DFT results

crystal, case, theory, lowest Wiberg bond order from Co to the ligand's amine N, highest Wiberg bond order from Co to the ligand's amine N, Wiberg bond order from Co to water
aqueous [Co(C2H8N2)2(H2O)2]³⁺, "octahedral, singlet, ligand bound by 4 amine N; ligand, in any protonation state: ethylenediamine", ωB97M-V/SMD//B3LYP-D4 with no outer waters, 0.40, 0.49, 0.26